At the r²SCAN+rVV10 level, K1 Lu2 Te6 (space group P4mm) shows a theoretical density of 6.92 g/cm³, a formation energy with respect to competing phases of 106 meV atom⁻¹, a cohesive energy (E$_{coh}$) of 3.82 eV per atom and a DOS(E$_{F}$) of 0.16 per eV per atom.